When Ti2ErNaO6 [Pmn21, no. 31] is calculated with r²SCAN+rVV10, the density is 5.90 g/cm³ and the energy above competing phases is -12 meV/atom.

We ran r2SCAN on Sc2S3 [Fddd, no. 70] and found that its density is 2.89 g/cm³, its energy above competing phases is -126 meV/atom and its cohesive energy is 5.58 eV/atom. In the lab, it shows a density of 2.897 g/cm³ (pycnometry) and a cohesive energy of 5.71 eV per atom (heats of formation).

When Hg2TeS [P3m1] is calculated with r²SCAN+rVV10, the density is 7.74 g/cm³, the energy above competing phases is 70 meV/atom, the cohesive energy is 1.90 eV/atom and the states at Fermi level is 0.05 per eV per atom.

When Al2Fe8Si [C2/m, no. 12] is calculated with r2SCAN, the density is 6.67 g/cm³, the energy above competing phases is 41 meV/atom, the cohesive energy is 4.64 eV/atom and the states at Fermi level is 0.59 per eV per atom.

When CuBeGaSe3 [C2221] is calculated with r2SCAN, the density is 5.19 g/cm³, the energy above competing phases is 25 meV/atom and the cohesive energy is 3.69 eV/atom.

We ran r²SCAN+rVV10 on Sc2GeO2 [I4/mmm, no. 139] and found that its density is 4.13 g/cm³, its energy above competing phases is 251 meV/atom, its cohesive energy is 6.24 eV/atom and its states at Fermi level is 0.24 per eV per atom.

We ran r²SCAN+U on Mn5O8 [C2/m, no. 12] and found that its density is 4.89 g/cm³ and its energy above competing phases is 0 meV/atom. Measurements on it find a density of 4.85 g/cm³ (monoclinic, 293 K).

When TaGa2Sr2SbO10 [P2/c, no. 13] is calculated with r2SCAN, the density is 5.96 g/cm³, the energy above competing phases is 0 meV/atom and the cohesive energy is 5.62 eV/atom.